DFT results

| crystal | space group | method | result |
|---|---|---|---|
| rhombohedral Cu2Cr3AsS8 | R-3m, #166 | DFT-r2SCAN | magnetisation 0.38 T; spin polarisation at Fermi level 43 % |
| monoclinic Pd8Ag2Al | C2/m, #12 | DFT-r2SCAN | electrons per atom (filled shells, Pd 4d) 9.4; band centre from the Fermi level (filled shells, Pd 4d) -2.45 eV; electrons per atom (filled shells, Ag 4d) 9.8; band centre from the Fermi level (filled shells, Ag 4d) -4.30 eV; electrons per atom (filled shells, Al 3p) 1.9; band centre from the Fermi level (filled shells, Al 3p) -3.88 eV |